r2SCAN+rVV10 gives Ni(C2H8N2)(C2O4) (C2/m, No. 12) a mean Bader charge (N) of -1.12 e, a mean Bader charge (H) of 0.23 e, a mean Bader charge (Ni) of 1.28 e, a mean Bader charge (C) of 1.03 e and a mean Bader charge (O) of -1.24 e. r2SCAN predicts that SrAl2SnSi (P3m1) has a mean Bader charge (Sr) of 1.38 e, a mean Bader charge (Al) of 1.57 e, a mean Bader charge (Sn) of -2.11 e and a mean Bader charge (Si) of -2.42 e. r2SCAN gives Sc5MgIr4 (P4/mmm) a mean Bader charge (Sc) of 1.55 e and a mean Bader charge (Ir) of -1.88 e. r2SCAN predicts that Zr6SnSb (Amm2, No. 38) has a mean Bader charge (Zr) of 0.55 e, a mean Bader charge (Sn) of -1.62 e and a mean Bader charge (Sb) of -1.67 e. r2SCAN+rVV10 predicts that C12H14O2S (P-1) has a mean Bader charge (C) of 0.04 e, a mean Bader charge (H) of 0.05 e, a mean Bader charge (O) of -1.25 e and a mean Bader charge (S) of 1.36 e. r2SCAN+U predicts that Mg2Mn3O8 (R3m, No. 160) has a mean Bader charge (Mg) of 1.75 e, a mean Bader charge (Mn) of 1.99 e and a mean Bader charge (O) of -1.18 e. r2SCAN+U gives Fe4B6O12S (Cm, No. 8) a mean Bader charge (Fe) of 1.41 e, a mean Bader charge (B) of 2.45 e, a mean Bader charge (O) of -1.59 e and a mean Bader charge (S) of -1.18 e. r2SCAN+rVV10 gives C6H8Br2O2S (P-1, No. 2) a mean Bader charge (C) of -0.06 e, a mean Bader charge (H) of 0.11 e, a mean Bader charge (O) of -1.38 e, a mean Bader charge (S) of 2.61 e and a mean Bader charge (Br) of -0.18 e.